crystal; space group; system; theory; remark; result; experiment
ordered GeS₀.₂Se₀.₆Te₀.₂; R3m; -0.5% biaxial strain in the (0001) plane; PBEsol; doubtful: it relaxed to a cell whose proportions differ from the given one's by over 8%; lowest optical-branch frequency at the BZ center (negative for an imaginary mode) 45.23 cm⁻¹; -
Ga₄SiO₈; C2/m; +4.5% biaxial strain in the (001) plane, other dimensions held; r2SCAN; -; "lowest optical-branch frequency at the BZ center (negative for an imaginary mode) -82.33 cm⁻¹; one-third of the trace of the high-frequency dielectric tensor 3.632; n∞ (orientational average) 1.906"; -
MAX-phase Ta₂GaC; -; -; HSE06; -; lowest optical-branch frequency at the BZ center (negative for an imaginary mode) 64.03 cm⁻¹; -
Sc₆P₃TeSe₂; C2/m; -; SevenNet-0 (machine-learned potential); -; lowest optical-branch frequency at the BZ center (negative for an imaginary mode) 97.12 cm⁻¹; -
ScAuO₂; P6₃/mmc; -; r2SCAN; -; "lowest optical-branch frequency at the BZ center (negative for an imaginary mode) 45.72 cm⁻¹; one-third of the trace of the high-frequency dielectric tensor 6.613; n∞ (orientational average) 2.571"; -
Cu5Si; P-62m; -; PET-MAD-S 1.6 (machine-learned potential); -; lowest optical-branch frequency at the BZ center (negative for an imaginary mode) 133.4 cm⁻¹; -
titanium dioxide(B); C2/m; +1% uniaxial strain along [010], other dimensions held; r2SCAN; -; "lowest optical-branch frequency at the BZ center (negative for an imaginary mode) 115.7 cm⁻¹; one-third of the trace of the high-frequency dielectric tensor 5.550; n∞ (orientational average) 2.356"; "unstrained TiO2 (phase not stated): refractive index 2.853 (single crystal, at 435.8 nm, 298 K); unstrained TiO2 (rutile, P42/mnm): electronic permittivity 7.37 (weighted mean over directions)"
ordered Fr₃SeI₀.₅Br₀.₅; P-6m2; -; PET-MAD-S 1.6 (machine-learned potential); -; lowest optical-branch frequency at the BZ center (negative for an imaginary mode) -38.12 cm⁻¹; -
SrNa2SiS3Se; Cm; -; PBEsol; -; "lowest optical-branch frequency at the BZ center (negative for an imaginary mode) 60.78 cm⁻¹; one-third of the trace of the high-frequency dielectric tensor 4.885; n∞ (orientational average) 2.210"; -
In₅GaP₄Sb₂; C222; -; PBEsol; -; lowest optical-branch frequency at the BZ center (negative for an imaginary mode) 42.45 cm⁻¹; -
RbNaMgO₂; C2/c; -; r2SCAN; -; "lowest optical-branch frequency at the BZ center (negative for an imaginary mode) 62.79 cm⁻¹; one-third of the trace of the high-frequency dielectric tensor 2.836; n∞ (orientational average) 1.684"; -
Nb₅Pd; Cmmm; +2% biaxial strain in the (010) plane; HSE06; -; lowest optical-branch frequency at the BZ center (negative for an imaginary mode) 95.10 cm⁻¹; -
NaMgSb; F-43m; -; MACE-MPA-0 (machine-learned potential); -; lowest optical-branch frequency at the BZ center (negative for an imaginary mode) 179.5 cm⁻¹; -
Nb₃Ru; Immm; -; PET-MAD-S 1.6 (machine-learned potential); -; lowest optical-branch frequency at the BZ center (negative for an imaginary mode) 142.6 cm⁻¹; -
BaZnGe; P6₃/mmc; on the lattice of CaZnGe; HISS; -; lowest optical-branch frequency at the BZ center (negative for an imaginary mode) 38.67 cm⁻¹; -
MgCu2SiSe4; Pmn21; +4.5% shear strain between [010] and [100]; PBEsol; -; lowest optical-branch frequency at the BZ center (negative for an imaginary mode) 40.98 cm⁻¹; -
In₂AlP₂As; I-4m2; -0.8% biaxial strain in the (001) plane; GFN1-xTB (tight binding); -; lowest optical-branch frequency at the BZ center (negative for an imaginary mode) 30.62 cm⁻¹; -
PbSnSSe; P2/m; +1.6% biaxial strain in the (010) plane; MACE-MPA-0 (machine-learned potential); -; lowest optical-branch frequency at the BZ center (negative for an imaginary mode) -90.31 cm⁻¹; -
ordered YP₀.₇₅Sb₀.₂₅; Cmmm; -; HSE06; -; lowest optical-branch frequency at the BZ center (negative for an imaginary mode) 95.63 cm⁻¹; -
Sc₂TaPt₃; Immm; -; SevenNet-l3i5 (machine-learned potential); -; lowest optical-branch frequency at the BZ center (negative for an imaginary mode) 12.90 cm⁻¹; -
NaAgF₂; P6₃/mmc; -; vdW-DF; -; lowest optical-branch frequency at the BZ center (negative for an imaginary mode) 44.39 cm⁻¹; -
Cd4Pd2GaAl; P-6m2; -; SevenNet-l3i5 (machine-learned potential); -; lowest optical-branch frequency at the BZ center (negative for an imaginary mode) 44.43 cm⁻¹; -
PbCd₂Te₃; Imm2; -; r2SCAN; -; "lowest optical-branch frequency at the BZ center (negative for an imaginary mode) 20.14 cm⁻¹; one-third of the trace of the high-frequency dielectric tensor 7.740; n∞ (orientational average) 2.782"; -
BaAgSbSe3; P21/m; -; PBEsol; -; lowest optical-branch frequency at the BZ center (negative for an imaginary mode) 32.09 cm⁻¹; -
Cu₂ZnGeSeSTe₂; Cm; -; MACE-MPA-0 (machine-learned potential); -; lowest optical-branch frequency at the BZ center (negative for an imaginary mode) 56.66 cm⁻¹; -
Au3InBi2; I4/mmm; -; PBEsol; -; lowest optical-branch frequency at the BZ center (negative for an imaginary mode) 15.54 cm⁻¹; -
CaPdCu₄; F-43m; on the lattice of CaPdAg4; r2SCAN; -; lowest optical-branch frequency at the BZ center (negative for an imaginary mode) -60.14 cm⁻¹; -
Rb₅CuSbAs; R3m; on the lattice of Cs5CuSbAs; PET-MAD-S 1.6 (machine-learned potential); -; lowest optical-branch frequency at the BZ center (negative for an imaginary mode) 19.62 cm⁻¹; -
Pd₂Cl₅F₃; Cm; -; CHGNet 0.3.0 (machine-learned potential); -; lowest optical-branch frequency at the BZ center (negative for an imaginary mode) 32.92 cm⁻¹; -
r-boron nitride; R3m; +2% biaxial strain in the (0001) plane, other dimensions held; GFN1-xTB (tight binding); -; lowest optical-branch frequency at the BZ center (negative for an imaginary mode) 652.8 cm⁻¹; -
HfCo₃Zn₂; P4/mmm; on the lattice of VCo3Zn2; PET-OMat-S (machine-learned potential); -; lowest optical-branch frequency at the BZ center (negative for an imaginary mode) 111.2 cm⁻¹; -
ordered BiTeSe₀.₅S₀.₅; P-1; -; PBEsol; -; lowest optical-branch frequency at the BZ center (negative for an imaginary mode) 36.33 cm⁻¹; -